DFT results

* 4Hb-TaS2 (P63/mmc), Pt substituting for Ta (site 1 of 2), 1 in 12: r2SCAN+D3(BJ) substitution energy 3.06 eV
* monoclinic Ga₃Al₄PAs₆ (Cm), Si_Ga (next to 2 As and 2 P), substitution level 1/6: PBEsol (remark: doubtful) substitution energy 1.22 eV
* tetragonal HfRh₄Zn₂Al (P4/mmm), Cd_Al, substitution level 1/4: PBEsol substitution energy 2.24 eV
* trigonal Cs₂Sb₂Al₂O₇ (P3̄m1), Rb_Cs, substitution level 1/6: HSE06 (remark: doubtful: it includes the strain energy of another functional's geometry) substitution energy -0.02 eV